Calculated properties

Interstitial Be in WN (space group Pm-3m) was studied in RPBE on r2SCAN geometries (remark: not checked against measurements), where its Be defect formation energy (reference: elemental bulk Be) equals -0.75 eV. Within PBEsol on r2SCAN geometries, an additional gold atom in the amorphous Ru70Ta30 matrix (relaxed from the largest voids, mean over sites) (remark: not checked against measurements; a learned potential made the glass) is found to have a solution energy with respect to elemental bulk Au of 0.40 eV and a solution energy at the transition state of the lowest-barrier hop (bulk Au reference) of 2.44 eV. an extra Re atom in amorphous Ta36Si14N50 (relaxed from the largest voids, mean over sites) was studied in RPBE on r2SCAN geometries (remark: not checked against measurements; a learned potential made the glass; the glass settled further at some sites; an estimate, as the glass settled further at some sites), where its solution energy with respect to elemental bulk Re equals 1.18 eV. Within PBEsol on r2SCAN geometries, the point defect Re_i in vanadium nitride (space group P-6m2) (remark: not checked against measurements; it pushes an atom of V off its site) is found to have a Re defect formation energy (reference: elemental bulk Re) of 11.61 eV. Within PBEsol on rescaled r2SCAN geometries, the point defect S_i in ruthenium (space group P63/mmc) (most stable site, S next to 6 Ru, S taken from S2 gas) (remark: not checked against measurements; the small cell strains the interstitial, raising its energy) is found to have a solution energy without ZPE correction of 3.13 eV and a ZPE-corrected solution energy (ZPE from r2SCAN) of 3.20 eV. an extra Y atom in amorphous silicon oxycarbide with 9% C and no H (charge +1, Fermi level at mid-gap, mean over cells' lowest sites) was studied in PBEsol on r2SCAN geometries (remark: not checked against measurements; the glass is a bond-switching model), where its solution energy with respect to elemental bulk Y equals -1.47 eV and its solution energy (atomic Y reference) equals -6.08 eV. Within PBEsol on r2SCAN geometries, the point defect Sb_Si in titanium silicon carbide (space group P63/mmc) (remark: not checked against measurements) is found to have a Sb impurity formation energy, referenced to bulk Sb and bulk Si of 0.37 eV. The point defect Mg_Ta in tantalum diboride (space group P6/mmm) was studied in r2SCAN (remark: not checked against measurements; the ideal crystal is unstable in this method), where its Mg impurity formation energy, referenced to bulk Mg and bulk Ta equals 0.28 eV. Within PBEsol on r2SCAN geometries, the point defect Au_i in CNTi2 (space group I41/amd) (an ordered alloy) (remark: not checked against measurements; it pushes an atom of C off its site) is found to have an Au defect formation energy (reference: elemental bulk Au) of 10.23 eV. an interstitial Ta in organosilicate glass (SiCOH) with CH2 making up a quarter of the inter-silicon bridges (charge +3, Fermi level at mid-gap, mean over cells' lowest sites) was studied in PBEsol on r2SCAN geometries (remark: not checked against measurements; the glass is a bond-switching model), where its solution energy with respect to elemental bulk Ta equals 8.30 eV and its solution energy (atomic Ta reference) equals -0.64 eV. Within r2SCAN, one S atom captured by the N monovacancy in AlN2Ti (space group I41/amd) (S next to 3 Al and 3 Ti and 2 N, including the vacancy's formation, S taken from S2 gas, removed N referred to the pure element) (remark: not checked against measurements) is found to have a solution energy without ZPE correction of 3.35 eV and an E_sol (with ZPE) of 3.41 eV. Within optB86b-vdW on r2SCAN geometries, the point defect Fe_i in ditungsten nitride (space group I41/amd) (remark: not checked against measurements; the host's order may not be its lowest; a lower, disordered structure isn't counted) is found to have a Fe defect formation energy (reference: elemental bulk Fe) of 3.64 eV. The point defect Mg_Nb in niobium disilicide (space group P6222) was studied in RPBE on r2SCAN geometries (remark: not checked against measurements), where its Mg impurity formation energy, referenced to bulk Mg and bulk Nb equals 2.78 eV. The point defect Ca_Si in titanium monosilicide (space group Pnma) (rich limits set by the pure elements or spontaneous vacancies, ignoring other compounds) was studied in PBEsol on r2SCAN geometries (remark: not checked against measurements), where its dissolution energy of Ca from bulk Ca (Ti-rich) equals 3.33 eV and its dissolution energy of Ca from bulk Ca (Si-rich) equals 5.04 eV. Na on Rh's site in RhSi (space group Pnma) was studied in optB86b-vdW on r2SCAN geometries (remark: not checked against measurements), where its Na impurity formation energy, referenced to bulk Na and bulk Rh equals 3.42 eV. One B atom captured by the O monovacancy in iridium oxide (space group P42/mnm) (B next to 3 O, host Ir displaced off the lattice sites, including the vacancy's formation, B taken from B2H6 with release of H2, removed O referred to the pure element) was studied in PBEsol on rescaled r2SCAN geometries (remark: not checked against measurements), where its solution energy without ZPE correction equals 2.63 eV and its ZPE-corrected solution energy (ZPE from r2SCAN) equals 2.32 eV.